Computed values

Q: What does HSE06 give for the magnesium vanadium tantalum nitride Mg2VTaN4 in P2/m (lattice parameters set to Mg2TiTaN4 values)?
A: The net magnetization is 0.2 μB per atom.

Q: What does HSE03 give for IrBaSiO6 in P312 (-2% [11-20] uniaxial strain)?
A: The net magnetization is 0.3 μB per atom.

Task: estimate the PBEsol result for the gadolinium lithium oxide GdLiO2 in R-3m.
Answer: net magnetization 1.8 μB per atom

Q: What does PBE0 give for CuF3 (copper(III) fluoride) in C2/m?
A: The net magnetization is 0.5 μB per atom.

Q: What does r2SCAN give for Ni3Au3Pd2 in C222?
A: The net magnetization is 0.4 μB per atom.

Task: estimate the HSE06 result for Fe2Cu3 intermetallic in I4/mmm.
Answer: net magnetization 1.3 μB per atom

Q: What does r2SCAN give for the barium copper fluoride BaCuF4 in P4/mbm?
A: The net magnetization is 0.2 μB per atom.

Task: estimate the LDA result for Sc4HfTiIn6 intermetallic in I4/mmm.
Answer: net magnetization 0.0 μB per atom